compound  symmetry  system  method  remark  result  measured
Ni3Al5Co4Ta2Ti2  Cm, no. 8  -  EAM (force field)  -  compression modulus 128 GPa  -
AcZnPO  P4/nmm  (100) surface, 14.3 Å film  mBEEF  -  conduction band minimum below the vacuum level 2.65 eV  -
β-GaS  P63/mmc  Pb substituting for Ga, 6.25% Pb  rVV10  -  theoretical largest gap near E_F 0.356 eV; theoretical E_gap (HOMO-LUMO) 0.000 eV  undoped GaS (P63/mmc): band gap 2.5 eV
PtCo2Fe  I-4m2, no. 119  (100) surface, 7.2 Å thin film  BEEF-vdW  -  electron work function 4.86 eV  -
MoTa3N4  P2/m, no. 10  -  MS-PBEl  -  density of states within about 0.4 eV of the Fermi energy 0.339 states/eV per atom  -
α-InCuSe2  -  Sb at the In position, 25% Sb doping  HISS  -  theoretical largest gap near E_F 0.767 eV; theoretical E_gap (HOMO-LUMO) 0.767 eV  undoped InCuSe2 (I-42d): band gap 1.04 eV (298 K)
D019 Fe3Ge  -  (10-10) surface, 4.4 Å thin film  DFT-PBEsol  -  net magnetization 1.64 Bohr magnetons per atom  -
zinc-blende ZnS  -  Au at the Zn position, 3.7% Au doping  DFT-HSE06  doubtful: the cells may be in different spin or electronic states, so their differences needn't come from the stated change  theoretical largest gap near E_F 2.280 eV  undoped ZnS (sphalerite, F-43m): band gap 3.6 eV